Calculations on diffusion of interstitial beryllium in iridium monosilicide (space group Pnma) (axes b < a < c) with r2SCAN (remark: not checked against measurements) yield a migration energy for three-dimensional diffusion of 1.64 eV and a transition-state solution energy of Be, highest saddle, vs. elemental bulk Be of 1.54 eV.
With RPBE on r2SCAN geometries, we obtain for vacancy-mediated migration of osmium in cobalt disilicide (space group Fm-3m) (on Co's site, paired with a vacancy of Co) (remark: not checked against measurements; an upper bound; activation energies built on it missed their lab check) a migration energy for three-dimensional diffusion of 2.04 eV and an E_saddle,max (solute hops) − E_min (solute–vacancy pair) of 1.55 eV.
With PBEsol on r2SCAN geometries, we obtain for vacancy-mediated migration of cadmium in copper (space group Fm-3m) (on Cu's site, paired with a vacancy of Cu) (remark: not checked against measurements) a migration energy for three-dimensional diffusion of 0.83 eV, an E_saddle,max (solute hops) − E_min (solute–vacancy pair) of 0.45 eV and a solute–vacancy binding energy (positive = attractive) of 0.26 eV.
Calculations on interstitial F transport along the Σ3 (111)[1-10] symmetric tilt grain boundary of CsCl-prototype IrAl with RPBE (remark: not checked against measurements; some host atoms leave their sites in the lowest form) yield a migration barrier along [1-10] of 1.07 eV, a migration barrier along [11-2] of 1.07 eV, a minimum migration barrier over directions, relative to the bulk value of 0.67 eV and a migration barrier in the easiest direction minus the bulk's, plus the segregation energy of -2.83 eV.
Calculations on Zn migration by the vacancy mechanism in NbC (space group Fm-3m) (on Nb's site, paired with a vacancy of Nb) with r2SCAN (remark: not checked against measurements; activation energies built on it missed their lab check) yield a migration energy for three-dimensional diffusion of 4.23 eV and an E_saddle,max (solute hops) − E_min (solute–vacancy pair) of 0.66 eV.
With PBEsol, we obtain for Ni migration by the vacancy mechanism in α-Ti (space group P63/mmc) (path: the lowest for long-range travel within one plane, on Ti's site, paired with a vacancy of Ti) a migration energy of 0.81 eV.
Calculations on vacancy-mediated migration of molybdenum in Nb4N3 (space group I4/mmm) (on Nb's site, paired with a vacancy of Nb) with RPBE on r2SCAN geometries (remark: not checked against measurements; activation energies built on it missed their lab check) yield a migration energy in the (001) plane of 3.39 eV, an E_m (3D), upper bound of 4.20 eV and an E_saddle,max (solute hops) − E_min (solute–vacancy pair) of 3.02 eV.
With r2SCAN, we obtain for diffusion of interstitial zinc in B3 aluminum arsenide (path: the lowest for long-range travel, charge +2) (remark: not checked against measurements) a migration energy of 0.59 eV, a migration volume (positive if pressure raises the barrier) of -0.1 Å^3, a biaxial strain sensitivity of the activation energy for migration, (001) plane, tension positive of 0 meV/%, a smallest signed change in migration barrier per unit tensile strain over all orientations, uniaxial stress along [110] of -4 meV/% and a max. dE_m/dε over orientations (uniaxial stress ∥ [110], tensile ε > 0) of 5 meV/%.
With RPBE on r2SCAN geometries, we obtain for vacancy-mediated migration of tin in tantalum disilicide (space group P6222) (on Si's site, paired with a vacancy of Si) (remark: not checked against measurements; activation energies built on it missed their lab check) a migration energy along [1-10] of 0.97 eV, an E_m (3D), upper bound of 1.12 eV and an E_saddle,max (solute hops) − E_min (solute–vacancy pair) of 0.60 eV.
With RPBE on r2SCAN geometries, we obtain for Li migration by the vacancy mechanism in Ni2Si (space group Pnma) (on Ni's site, paired with a vacancy of Ni, axes b < a < c) (remark: not checked against measurements; activation energies built on it missed their lab check) a migration energy along [010] of 1.22 eV, an upper bound on the migration barrier within the (001) plane of 1.29 eV, an E_m (3D), upper bound of 1.43 eV and an E_saddle,max (solute hops) − E_min (solute–vacancy pair) of 1.22 eV.
Calculations on diffusion of the interstitial N along the coincidence interface of RuAl(110) with Ti-terminated TiN(111) (matched at 13:21 surface cells, rotated by 11.3°, TiN strained by 1.7% and -1.2%) with RPBE (remark: the same calculation in r2SCAN missed its lab check; an idealized interface) yield a migration barrier along [001] of 2.08 eV, a migration barrier along [1-10] of 2.08 eV, a minimum migration barrier over directions, relative to the bulk value of 0.44 eV and a migration barrier in the easiest direction minus the bulk's, plus the segregation energy of -1.75 eV.
With PBEsol, we obtain for diffusion of the interstitial F in bulk Al3Sc (remark: the same calculation in r2SCAN missed its lab check) an E_m of 0.50 eV.
With PBEsol on r2SCAN geometries, we obtain for vacancy-mediated migration of tungsten in titanium monosilicide (space group Pnma) (on Ti's site, paired with a vacancy of Ti, axes b < c < a) (remark: not checked against measurements; activation energies built on it missed their lab check) a migration energy along [010] of 4.12 eV, an E_m (3D), upper bound of 4.34 eV and an E_saddle,max (solute hops) − E_min (solute–vacancy pair) of 4.12 eV.
Calculations on Be migration by the vacancy mechanism in RhSi (space group Pnma) (on Si's site, paired with a vacancy of Si, axes b < a < c) with optB86b-vdW on r2SCAN geometries (remark: not checked against measurements; activation energies built on it missed their lab check) yield a migration energy along [010] of 0.78 eV, an E_m (3D), upper bound of 1.67 eV and an E_saddle,max (solute hops) − E_min (solute–vacancy pair) of 0.78 eV.
Calculations on V_O-mediated F_O diffusion in C-type yttrium oxide (path: the lowest for long-range travel, charge +3) with HSE06 (remark: the pair may not be bound; not checked against measurements) yield a migration energy of 1.11 eV.
With RPBE, we obtain for diffusion of the interstitial C along the coincidence interface of C54 TiSi2(001) with Ta-terminated WC-type TaN(0001) (matched at 7:19 surface cells, rotated by 4.2°, TaN strained by -1.2% and -1.8%, with a the shortest axis and c the longest) (remark: the same calculation in r2SCAN missed its lab check; an idealized interface; not relaxed in its magnetic state) a migration barrier along [110] of 1.71 eV, an in-plane migration barrier perpendicular to [110] of 1.71 eV, a minimum migration barrier over directions, relative to the bulk value of 0.88 eV and a migration barrier in the easiest direction minus the bulk's, plus the segregation energy of -1.26 eV.
Calculations on Cd migration by the vacancy mechanism in NiAl (space group Pm-3m) (on Al's site, paired with a vacancy of Al) with optB86b-vdW on r2SCAN geometries (remark: not checked against measurements; an upper bound; activation energies built on it missed their lab check) yield a migration energy for three-dimensional diffusion of 1.96 eV and an E_saddle,max (solute hops) − E_min (solute–vacancy pair) of 1.65 eV.
With RPBE on r2SCAN geometries, we obtain for Re migration by the vacancy mechanism in Ta2AlC (space group P63/mmc) (on Al's site, paired with a vacancy of Al) (remark: not checked against measurements; activation energies built on it missed their lab check) a migration energy in the (001) plane of 1.34 eV and an E_saddle,max (solute hops) − E_min (solute–vacancy pair) of 1.34 eV.
With RPBE on r2SCAN geometries, we obtain for vacancy-mediated migration of indium in molybdenum monocarbide (space group P-6m2) (on Mo's site, paired with a vacancy of Mo) (remark: not checked against measurements; activation energies built on it missed their lab check) a migration energy in the (001) plane of 3.64 eV, an E_m (3D), upper bound of 3.65 eV and an E_saddle,max (solute hops) − E_min (solute–vacancy pair) of 1.85 eV.
Calculations on Cu migration by the interstitial mechanism in zinc-blende CdTe (space group F-43m) (path: the lowest for long-range travel, charge +1) with HSE06 (remark: not checked against measurements) yield a migration energy of 0.44 eV.
Calculations on diffusion of interstitial lithium in tantalum nitride (space group P-6m2) with RPBE on r2SCAN geometries (remark: not checked against measurements) yield a migration energy for three-dimensional diffusion of 5.30 eV and a transition-state solution energy of Li, highest saddle, vs. elemental bulk Li of 8.51 eV.
Calculations on diffusion of interstitial zinc in tantalum (space group P42/mnm) with optB86b-vdW on r2SCAN geometries (remark: not checked against measurements; activation energies built on it missed their lab check) yield a migration energy along [001] of 0.87 eV and a migration energy for three-dimensional diffusion of 0.99 eV.
With r2SCAN, we obtain for vacancy-mediated migration of gold in zirconium carbide (space group Fm-3m) (on Zr's site, paired with a vacancy of Zr) (remark: not checked against measurements; an upper bound; a lower path may be missing; activation energies built on it missed their lab check) a migration energy for three-dimensional diffusion of 5.49 eV and an E_saddle,max (solute hops) − E_min (solute–vacancy pair) of 4.31 eV.
Calculations on vacancy-mediated migration of iridium in tungsten (space group Im-3m) (on W's site, paired with a vacancy of W) with PBEsol on r2SCAN geometries (remark: not checked against measurements) yield a migration energy for three-dimensional diffusion of 1.67 eV, an E_saddle,max (solute hops) − E_min (solute–vacancy pair) of 1.16 eV and a solute–vacancy binding energy (positive = attractive) of 0.72 eV.
Calculations on vacancy-mediated migration of zinc in vanadium aluminum carbide (space group P63/mmc) (on Al's site, paired with a vacancy of Al) with PBEsol on r2SCAN geometries (remark: not checked against measurements; activation energies built on it missed their lab check) yield a migration energy in the (001) plane of 0.79 eV and an E_saddle,max (solute hops) − E_min (solute–vacancy pair) of 0.70 eV.
With optB86b-vdW on r2SCAN geometries, we obtain for diffusion of interstitial iridium in ruthenium monosilicide (space group Pm-3m) (remark: not checked against measurements) a migration energy for three-dimensional diffusion of 0.56 eV, a transition-state solution energy of Ir, highest saddle, vs. elemental bulk Ir of 7.67 eV, a ΔE (true interstitial − most stable form, on a host atom's site) of 0.00 eV and a diffusion barrier between interstitial sites, excluding paths that rest on a host atom's site of 0.60 eV.
With PBEsol, we obtain for diffusion of interstitial germanium in calcium fluoride (space group Fm-3m) (path: the lowest for long-range travel, charge +2) (remark: depends on the cell's size; not checked against measurements) a migration energy of 1.99 eV, a migration volume (positive if pressure raises the barrier) of 16.9 Å^3, a biaxial strain sensitivity of the activation energy for migration, (001) plane, tension positive, signed minimum over orientations of -159 meV/%, a dE_m/dε for in-plane biaxial strain, (001) plane (ε > 0 in tension, max. over orientations) of -96 meV/%, a smallest signed change in migration barrier per unit tensile strain over all orientations, uniaxial stress along [110] of -107 meV/% and a max. dE_m/dε over orientations (uniaxial stress ∥ [110], tensile ε > 0) of 58 meV/%.
Calculations on diffusion of interstitial silver in rutile tin dioxide (space group P42/mnm) (path: the lowest for long-range travel along one line, charge +1) with HSE06 (remark: not checked against measurements) yield a migration energy of 0.13 eV, a migration volume (positive if pressure raises the barrier) of 1.1 Å^3, a biaxial strain sensitivity of the activation energy for migration, (001) plane, tension positive of -28 meV/%, a smallest signed change in migration barrier per unit tensile strain over all orientations, uniaxial stress along [100] of -17 meV/% and a max. dE_m/dε over orientations (uniaxial stress ∥ [100], tensile ε > 0) of 5 meV/%.
Calculations on diffusion of interstitial niobium in ditungsten carbide (space group P-31m) with RPBE on r2SCAN geometries (remark: not checked against measurements) yield a migration energy along [001] of 1.58 eV, a migration energy for three-dimensional diffusion of 1.60 eV, a transition-state solution energy of Nb, highest saddle, vs. elemental bulk Nb of 6.91 eV, a ΔE (true interstitial − most stable form, on a host atom's site) of 0.53 eV and a diffusion barrier between interstitial sites, excluding paths that rest on a host atom's site of 1.07 eV.
With PBEsol on r2SCAN geometries, we obtain for vacancy-mediated migration of manganese in zirconium (space group P63/mmc) (on Zr's site, paired with a vacancy of Zr) (remark: not checked against measurements) a migration energy in the (001) plane of 0.90 eV, an E_m (3D), upper bound of 0.95 eV, an E_saddle,max (solute hops) − E_min (solute–vacancy pair) of 0.90 eV and a solute–vacancy binding energy (positive = attractive) of -0.01 eV.
Calculations on diffusion of interstitial silver in rutile germanium dioxide (path: the lowest for long-range travel along one line, charge +2) with PBEsol (remark: not checked against measurements) yield a migration energy of 0.28 eV and a migration volume (positive if pressure raises the barrier) of -0.6 Å^3.
With HSE06, we obtain for diffusion of interstitial arsenic in 3C-gallium phosphide (path: the lowest for long-range travel, charge +1) (remark: not checked against measurements) a migration energy of 0.90 eV.